Calculated properties

ferroelectric lithium tantalate (R3c), Er dopant on a Li site | DFT (r2SCAN) (remark: this charge state isn't settled) | distance from the Er atom to its nearest neighbour, O (charge +1): 2.12 Å | displacement of the Er atom from the lattice site (charge +1): 0.31 Å